Calculated properties

compound & theory & remark & rate per path of exchange with a surface atom (25 °C) [s⁻¹] & rate per path of exchange with a surface atom (100 °C) [s⁻¹] & rate per path of exchange with a surface atom (250 °C) [s⁻¹] & rate per path of exchange with a surface atom (400 °C) [s⁻¹] \\
\hline
a single Mo adatom on Cu(100) with Pt in a quarter of its top layer & transition-state theory on RPBE with r2SCAN+rVV10's prefactor & not checked against measurements; functionals disagree on its spin; the added element's arrangement is assumed; the prefactor is assumed, and may be tenfold off & 320 & 32000 & 6.1e+06 & 1.1e+08 \\